| formula | space group | case | functional | result |
|---|---|---|---|---|
| Ti2Nb6B | Cmcm | - | GGA-PBEsol | net magnetization 0.00 μB/atom |
| Ca2(O2)Cl2 | C2/m | - | the Bethe-Salpeter equation for an X-ray absorption spectrum (on r2SCAN's bands) | BSE-calculated cross-section σ at the first peak of the oxygen K-edge NEXAFS spectrum 5.49 Mb |
| BiSbPo | #156 | - | HSE06, intrinsic part, bands filled at 300 K | σ<sub>SH</sub> (HSE06) 1042 ħ/e S/cm; HSE06 spin Hall conductivity with spin polarization parallel to the spin current 43 ħ/e S/cm |
| Nb<sub>2</sub>Au<sub>3</sub>Cu<sub>3</sub>Se<sub>8</sub> | #160 | temperature: 300 | r²SCAN | lattice contribution to the c-axis thermal conductivity at 300 K from Boltzmann transport theory at the r2SCAN level 0.60 W m-1 K-1 |
| ordered In<sub>0.75</sub>Ga<sub>0.25</sub>Sb | #121 | - | Boltzmann equation in r2SCAN+rVV10 | Wigner coherence term as a fraction of the total lattice thermal conductivity at 300 K (r2SCAN, Boltzmann transport) 0.75 %; ratio of maximum to minimum directional lattice thermal conductivity at 300 K from the Boltzmann transport equation with the r2SCAN functional 1.10; r2SCAN BTE phonon thermal conductivity κ<sub>ph</sub> in the direction of poorest heat conduction at 300 K 10.81 W m-1 K-1; mean phonon Γ/ω at 300 K (r2SCAN BTE) 0.90 %; average κ<sub>lat</sub> (r2SCAN+vdW, 300 K) 11.57 W m-1 K-1 |
| Pt<sub>3</sub>S<sub>2</sub> | #65 | - | r2SCAN+rVV10 | theoretical band gap 0.00 eV |
| Rh<sub>3</sub>CoO<sub>6</sub> | #146 | - | r²SCAN | shear modulus 123 GPa; elastic modulus 318 GPa |
| ScHO | #14 | - | HSE | lattice thermal conductivity along the most conductive direction at 300 K from the Boltzmann transport equation with HSE06 37.63 W m-1 K-1 |